Simulation summary

Nb₅MoSb₂ [I4/mcm, No. 140]
functional: the RPA on a reaction (on r²SCAN's orbitals)
RPA energy released on H₂ uptake: 0.89 eV per molecule

rock-salt ScSb [Fm-3m], reaction: uptake_H2
functional: the RPA on a reaction (on r²SCAN's orbitals)
RPA energy released on H₂ uptake: 0.03 eV per molecule